Calculated properties

In the lab, TaS2 (trigonal) shows a density of 7.1 g/cm³ (powder, pyknometric). With vdW-DF3-opt2, we obtain for 3R-TaS2 (R3m) a density of 7.07 g/cm³, an energy above competing phases of -3 meV/atom and a states at Fermi level of 0.79 per eV per atom.